Within HSE06, the F–F complex (F_{O}–F_{O}) in theta-Al2O3 (No. 12) (charge +1, spin 1/2, on the O site with 3 Al at a mean 1.83 Å and the O site with 3 Al at a mean 1.79 Å, about C1 symmetry, nucleus: F with 3 Al at 1.85 to 2.12 Å, part of the defect, 1.85 Å from the atom with the most spin) (remark: this charge is never the stable one) is found to have a net unpaired spin inside the atomic Voronoi polyhedron of 0.064 electrons, a s contribution to the site's PAW-sphere spin magnetisation of 0.007 electrons and a site-projected net spin of p character (PAW sphere) of 0.020 electrons.
Within DD-PBE0 on HSE06 geometries, the Ta–Al complex (Ta_{Hf}–Al_{Hf}) in ZrHfO4 (No. 7) (polar orthorhombic phase, Hf and Zr in alternate (001) planes, charge +1, spin 1/2, about C1 symmetry, nucleus: Hf with 7 O at 2.05 to 2.27 Å, 3.72 Å from the atom with the most spin) is found to have a net unpaired spin inside the atomic Voronoi polyhedron of -0.001 electrons.
Within PBEsol on HSE06 geometries, O on P's site next to S on P's site in zinc-blende GaP (F-43m) (charge +1, spin 1/2, about Cs symmetry, nucleus: Ga with 4 P at 2.35 to 2.36 Å, 3.93 Å from the atom with the most spin, mean of 2 alike) (remark: this charge is never the stable one) is found to have a net unpaired spin inside the atomic Voronoi polyhedron of 0.022 electrons.
Within DD-PBE0 on HSE06 geometries, the P–Mg complex (P_{C}–Mg_{Si}) in 4H-SiC (No. 186) (4H polytype, charge +2, spin 3/2, on the quasi-cubic site of C and the quasi-cubic site of Si, about C3v symmetry, nucleus: Si with 4 C at 1.85 to 1.93 Å, 1.89 Å from the atom with the most spin, mean of 3 alike) is found to have a net unpaired spin inside the atomic Voronoi polyhedron of 0.015 electrons.
The Cl–Se complex (Cl_{i}–Se_{Si}) in Si (charge 0, spin 1/2, about Cs symmetry, nucleus: Si with 3 Si at 2.34 to 2.35 Å and 1 Se at 2.41 Å, 4.15 Å from the atom with the most spin) was studied in PBEsol on HSE06 geometries (remark: probably depends on the cell's size; sensitive to the k-mesh), where its net unpaired spin inside the atomic Voronoi polyhedron equals 0.044 electrons.
The Be–Fe complex (Be_{i}–Fe_{Ga}) in GaN (charge +2, spin 5/2, about Cs symmetry, nucleus: Fe with 4 N at 1.95 to 2.10 Å, part of the defect and with the most spin) was studied in r2SCAN on HSE06 geometries, where its net unpaired spin inside the atomic Voronoi polyhedron equals 4.001 electrons.
Tc on Zn's site in wurtzite ZnO (P63mc) (charge +3, spin 1, about C3v symmetry, nucleus: Tc with 5 O at 1.83 to 2.11 Å, part of the defect and with the most spin) was studied in r2SCAN on HSE06 geometries, where its net unpaired spin inside the atomic Voronoi polyhedron equals 1.481 electrons.
Within PBEsol on HSE06 geometries, the Si–Ge complex (Si_{Al}–Ge_{Al}) in AlN (charge +1, spin 1/2, about Cs symmetry, nucleus: Si with 4 N at 1.72 to 1.80 Å, part of the defect, 3.22 Å from the atom with the most spin) (remark: this charge is never the stable one) is found to have a net unpaired spin inside the atomic Voronoi polyhedron of 0.025 electrons.